{"compound": "Ta₂NiSi₂ (100)", "space_group": "C2/m", "system": "film thickness 8.3 Å", "method": "LDA", "remark": "doubtful: it includes the strain energy of another functional's geometry", "surface energy [J/m2]": 3.20}
{"compound": "VNi", "space_group": "P4/nmm", "system": "(101) surface, 10.3 Å film", "method": "MEAM (force field)", "surface energy [J/m2]": 2.40}
{"compound": "Pt₅Sn (100)", "space_group": "C2/m", "system": "film thickness 12.5 Å", "method": "PBEsol", "surface energy [J/m2]": 2.01}
{"compound": "K₃OBr (100)", "space_group": "P4/mbm", "system": "film thickness 10.9 Å", "method": "HSE06", "surface energy [J/m2]": 0.26}
{"compound": "HfPdAgIn (110)", "space_group": "F4̄3m", "system": "film thickness 4.7 Å", "method": "PET-OMAD-S (machine-learned potential)", "surface energy [J/m2]": 1.24}
{"compound": "SrCu₂As₂ (100)", "space_group": "P4/nmm", "system": "film thickness 8.5 Å", "method": "r²SCAN", "surface energy [J/m2]": 0.80}
{"compound": "SrIn₅ (101̄0)", "space_group": "P6/mmm", "system": "film thickness 9.0 Å", "method": "LDA", "remark": "doubtful: it includes the strain energy of another functional's geometry", "surface energy [J/m2]": 0.72}
{"compound": "lead polonide (PbPo)", "space_group": "Fm3̄m", "system": "(110) face, film thickness 13.9 Å", "method": "r²SCAN", "surface energy [J/m2]": 0.25}
{"compound": "Ag₂GeSSe₂ (010)", "space_group": "Cmc2₁", "system": "film thickness 10.7 Å", "method": "r²SCAN", "surface energy [J/m2]": 0.23}
{"compound": "potassium silver trifluoride (KAgF₃)", "space_group": "Pnma", "system": "(001) face, film thickness 12.0 Å", "method": "r²SCAN", "remark": "doubtful: the cells may differ in a second way, such as a distortion that only some of them made, so their differences needn't come from the stated change", "surface energy [J/m2]": 0.30}
{"compound": "BaSn₂Te₃ (010)", "space_group": "P1̄", "system": "film thickness 20.9 Å", "method": "HSE12s", "remark": "doubtful: it includes the strain energy of another functional's geometry", "surface energy [J/m2]": 0.26}
{"compound": "Cu₂In₂Sb (110)", "space_group": "C2/m", "system": "film thickness 10.5 Å", "method": "r²SCAN", "remark": "doubtful: it includes the strain energy of another functional's geometry", "surface energy [J/m2]": 0.24}